DFT results

CH3CCHNCH3* → CH3NCHCCH2* + H* on θ-CuAl2(101) (Al/Cu-terminated)
functional: rev-vdW-DF2
remark: this method missed its lab check; the surface itself rearranges
E_a from the adsorbed reactant: 1.34 eV

reaction Zr(CH3NCH2)(N(CH3)2)2(Cp)* → Zr(N(CH3)2)2(Cp)* + CH3NCH2* on Al-terminated D023-ZrAl3(110)
functional: rev-vdW-DF2
remark: this method missed its lab check
E_a from the adsorbed reactant: 0.65 eV

elementary step HCOOH* → COOH* + H* on PF3-covered Ir(111) with 2.9 preadsorbed PF3 per nm², 1.03 nm² of surface per periodic cell
functional: rev-vdW-DF2
remark: this method missed its lab check on clean surfaces' barriers
E_a from the adsorbed reactant: 0.61 eV
E_a,rev (from separately adsorbed products): 1.33 eV
ΔE_TS relative to the clean surface (gas-phase reference for both): -0.05 eV

(CH3)2NNH2(ads) → N(CH3)2(ads) + NH2(ads) on O-covered Ru(0001), initial O coverage 9.8 atoms nm⁻², 1.02 nm² of surface per periodic cell
functional: r2SCAN+rVV10//rev-vdW-DF2
remark: the same calculation in rev-vdW-DF2 missed its lab check on clean surfaces' barriers
E_a from the adsorbed reactant: 0.84 eV
ΔE_TS relative to the clean surface (gas-phase reference for both): 0.10 eV

H loss from cyclo[C(CHO)CHCHCHCH]* to the surface, giving cyclo[C(CO)CHCHCHCH]* + H*, on Pt(111)
functional: rev-vdW-DF2
remark: this method missed its lab check
E_a from the adsorbed reactant: 0.53 eV

the reaction AlH(dmap)* → AlH* + dmap* on Al/Cu-terminated η2-CuAl(001) (axes b < c < a), dmap: 1-dimethylamino-2-propoxide
functional: r2SCAN+rVV10//rev-vdW-DF2
remark: the same calculation in rev-vdW-DF2 missed its lab check
E_a from the adsorbed reactant: 1.49 eV

HCOOH* → CHOH* + O* on Mo(321) precovered with 6.3 Br/nm², 1.11 nm² of surface per periodic cell
functional: optB88-vdW//rev-vdW-DF2
remark: the same calculation in rev-vdW-DF2 missed its lab check on clean surfaces' barriers
E_a from the adsorbed reactant: 0.39 eV
E_a,rev (from separately adsorbed products): 1.64 eV
ΔE_TS relative to the clean surface (gas-phase reference for both): 0.89 eV

SiF3I(a) → SiF2I(a) + F(a) on CoSi2(110)-Co/Si
functional: rev-vdW-DF2
remark: this method missed its lab check; the path may rise further; only an estimate, as no saddle converged
E_a from the adsorbed reactant: 0.29 eV
transition-state level on the energy profile, with the gas-phase reactant as zero: -0.21 eV

reaction Hf(MeCp)2* → Hf(MeCp)* + (MeCp)* on Hf/N-terminated HfN(100)
functional: optB88-vdW//rev-vdW-DF2
remark: the same calculation in rev-vdW-DF2 missed its lab check; only an estimate, as no saddle converged
E_a from the adsorbed reactant: 0.63 eV

SiBr2N(CH3)2* dissociation into SiBrN(CH3)2* and Br* on the Si-terminated C49-TiSi2(021) surface (a < c < b)
functional: r2SCAN+rVV10//rev-vdW-DF2
remark: the same calculation in rev-vdW-DF2 missed its lab check
E_a from the adsorbed reactant: 0.04 eV

the reaction Mo((CH3)3CN)2(N(CH3)2)2* → Mo(CH3C(CH2)(CH3)N)((CH3)3CN)(N(CH3)2)2* + H* on Si-terminated tetragonal MoSi2(112) precovered with 2.4 N(CH3)2 per nm², 1.65 nm² cell
functional: optB88-vdW//rev-vdW-DF2
remark: the same calculation in rev-vdW-DF2 missed its lab check on clean surfaces' barriers; the layer rearranges into a higher form than its reference, and a lower one may exist
E_a from the adsorbed reactant: 1.88 eV
transition-state level on the energy profile, with the gas-phase reactant as zero: -0.58 eV

the reaction Si2Cl6* → SiCl2SiCl3* + Cl* on Si-terminated NbSi2(10-12) precovered with 7.8 Cl per nm², 1.53 nm² cell
functional: RPBE//rev-vdW-DF2
remark: the surface itself rearranges; the layer rearranges into a lower form than its reference; counts from the reactant's rearranged layer; only an estimate, as no saddle converged; the reactant is unbound in this method, so this means little
E_a from the adsorbed reactant: 3.70 eV